First-principles data

BaCa3O4 [Pm-3m, No. 221] was studied in r2SCAN, where its formation energy per atom equals -2.92 eV atom⁻¹.
Ag5Au3Sn [Imm2, No. 44] was studied in PBEsol, where its atomic volume equals 17.4 Å³/atom.
Palladium-site gold in ScPdP [P31m, No. 157] (1 in 9) was studied in LDA (remark: doubtful: it includes the strain energy of another functional's geometry), where its substitution energy E_sub equals 1.09 eV.
Within PBEsol, the CsPSSe2(110) surface [Immm, No. 71] (22.7 Å film) is found to have an electron affinity χ of 3.56 eV.
HfFeIr2Ni2Ga2 [P-4m2, No. 115] was studied in BEEF-vdW, where its N(E) within ~0.4 eV of EF equals 0.556 states/eV per atom, its DOS spin polarization near EF equals -36.46 % and its maximum site-projected spin moment equals 2.478 μB.
Within r2SCAN, MgFePO5 [P1, No. 1] is found to have a lattice parameter a of 5.317 angstrom, a lattice parameter b of 5.317 angstrom and a unit cell dimension c of 6.850 angstrom.
A neutral Cu vacancy (next to 2 Co, 3 Cu and 7 Ni) in CoNi4Cu3 [P2/m] (32-atom cell) was studied in r2SCAN, where its N(E) within ~0.4 eV of EF equals 1.023 states/eV per atom, its DOS spin polarization near EF equals -61.71 %, its total magnetic moment per cell equals 16.16 μB and its maximum site-projected spin moment equals 2.099 μB.
Within LDA, the (110) surface of MgPd2Ga [Fm-3m] (8.7 Å film) is found to have a calculated E_gap of 0.00 eV.